[revPBE] Ru₂AsS (space group Pmm2, orthorhombic), cell parameters taken from Ru₂PS: density of electronic states g(E) within roughly 0.2 eV on either side of the Fermi level = 0.588 states/eV per atom, mean Fermi velocity ⟨vF⟩ = 3.168 10⁵ m/s
[LDA] Th₂Sn₃Bi₃ (space group R-3m, rhombohedral) (remark: doubtful): density of electronic states g(E) within roughly 0.2 eV on either side of the Fermi level = 0.683 states/eV per atom
[PBE] TcN (space group P63/mmc), +2.4% biaxial strain in the (0001) plane, other dimensions held: density of electronic states g(E) within roughly 0.2 eV on either side of the Fermi level = 0.723 states/eV per atom, mean Fermi velocity ⟨vF⟩ = 5.088 10⁵ m/s, avg. in-plane stress (+ = tension) = 14.63 GPa
[LAK] Au2AgSn (space group P-6m2), -1% biaxial strain in the (0001) plane: density of electronic states g(E) within roughly 0.2 eV on either side of the Fermi level = 0.423 states/eV per atom
[LDA (VWN)] FeCoTe₂, freestanding sheet, in-plane εxx = εyy = +2.25% (remark: doubtful): density of electronic states g(E) within roughly 0.2 eV on either side of the Fermi level = 0.554 states/eV per atom
[WC] ZrTiNiSi₃ (space group Amm2, orthorhombic): density of electronic states g(E) within roughly 0.2 eV on either side of the Fermi level = 0.741 states/eV per atom
[PBE] Heusler Co₂FeSi (remark: doubtful): density of electronic states g(E) within roughly 0.2 eV on either side of the Fermi level = 0.790 states/eV per atom, electron spin polarization in an energy window around EF = -53.26 %
[vdW-DF-cx] delta′-NbN (space group P63/mmc), at 15 GPa: density of electronic states g(E) within roughly 0.2 eV on either side of the Fermi level = 0.190 states/eV per atom, mean Fermi velocity ⟨vF⟩ = 4.884 10⁵ m/s
[PBEsol] YTiO₃ (space group Pm-3m, cubic), cell parameters taken from YAlO₃: density of electronic states g(E) within roughly 0.2 eV on either side of the Fermi level = 0.302 states/eV per atom
[r2SCAN+rVV10] BaCuO₂ (space group Cmcm, orthorhombic): density of electronic states g(E) within roughly 0.2 eV on either side of the Fermi level = 0.169 states/eV per atom
[PBEsol] NaLiW₂O₄ (space group C2/m, monoclinic), uniaxial [010] strain of +4.5%, laterally clamped: density of electronic states g(E) within roughly 0.2 eV on either side of the Fermi level = 0.162 states/eV per atom, tension-positive uniaxial stress = 15.97 GPa
[AM05] WC (space group P6₃mc, hexagonal): density of electronic states g(E) within roughly 0.2 eV on either side of the Fermi level = 0.436 states/eV per atom